First-principles data

r²SCAN run on zinc blende magnesium selenide, +1.6% (001) biaxial strain finished: density = 3.246 g/cm³, mean distance to the nearest neighbour = 2.580 Å, shortest distance from Se to its first shell of neighbours = 2.580 Å, longest distance from Se to its first shell of neighbours = 2.580 Å, strain normal to the (001) plane = -2.263 % [experiment: unstrained MgSe (rock salt, Fm-3m): density 4.21 g/cm³]
r²SCAN run on LuCu4Ga (space group Cmmm, no. 65) finished: density = 9.480 g/cm³, mean distance to the nearest neighbour = 2.545 Å, lattice constant a = 4.970 Å, lattice constant b = 8.594 Å, lattice constant c = 4.092 Å, mean distance from the Lu site to its 18 nearest neighbours = 3.100 Å
r²SCAN run on Ti2WNi (space group Fm-3m, no. 225), uniaxial strain ∥ [001]: +0.5% finished: density = 9.657 g/cm³, mean distance to the nearest neighbour = 2.663 Å, shortest distance from Ti to its first shell of neighbours = 2.663 Å, longest distance from Ti to its first shell of neighbours = 2.663 Å, mean transverse strain = -0.144 %
r²SCAN run on Ti4InGeC2 (space group P-6m2, no. 187) finished: density = 5.908 g/cm³, mean distance to the nearest neighbour = 2.308 Å, lattice constant a = 3.111 Å, lattice constant c = 13.52 Å, mean distance from the Ge site to its 12 nearest neighbours = 2.929 Å
r²SCAN run on NbMo2C2 (space group R-3m, no. 166) finished: density = 8.548 g/cm³, mean distance to the nearest neighbour = 2.133 Å, lattice constant a = 3.064 Å, lattice constant c = 22.13 Å, mean distance from the Mo site to its 3 nearest neighbours = 2.109 Å
GGA-PBEsol run on Mg2HfO4 (space group Pbam, no. 55) finished: density = 6.115 g/cm³, mean distance to the nearest neighbour = 2.036 Å, lattice constant a = 5.156 Å, lattice constant b = 9.923 Å, lattice constant c = 3.090 Å, mean distance from the Hf site to its 6 nearest neighbours = 2.081 Å
r²SCAN run on BaCaMo4O8 (space group Amm2, no. 38) finished: density = 6.881 g/cm³, mean distance to the nearest neighbour = 2.113 Å, lattice constant a = 10.21 Å, lattice constant b = 3.368 Å, lattice constant c = 9.677 Å, mean distance from Ca to its 6 nearest neighbours = 2.455 Å
HSE run on chalcopyrite ZnGeSb2 (space group I-42d, no. 122) finished: density = 5.528 g/cm³, mean distance to the nearest neighbour = 2.648 Å, lattice constant a = 6.139 Å, lattice constant c = 12.16 Å, mean distance from the Sb site to its 4 nearest neighbours = 2.650 Å